Computed values

Within r2SCAN meta-GGA, Be8BC3H [P4mm] is found to have a density of 2.30 g/cm³ and a cohesive energy of 4.86 eV/atom. TlNiCl3 [Pm-3m] was studied in r2SCAN+U+rVV10, where its lead of parallel spins over the best other order equals -145 meV per magnetic atom. Within r2SCAN+rVV10, Li2BaCaH6 [P4/mmm] is found to have a density of 2.98 g/cm³ and a cohesive energy of 2.77 eV/atom. Within r2SCAN meta-GGA, SrVH2O [I4/mcm] is found to have a largest atomic moment of 1.77 μB, a magnetisation of 0.00 T and a lead of parallel spins over the best other order of -220 meV per magnetic atom.